| compound | space group | case | functional | remark | result | measured |
|---|---|---|---|---|---|---|
| cristobalite-like GeSe2 | I-42d | - | HSE06@PBE | - | theoretical band gap 2.17 eV | GeSe2 (amorphous): optical gap = 2.2 eV (optical absorption) |
| SnFeCu2S4 | Fmm2 | Al_Sn defect, 1/4 substitution | r²SCAN | doubtful: it includes the strain energy of another functional's geometry | substitution energy -1.95 eV | - |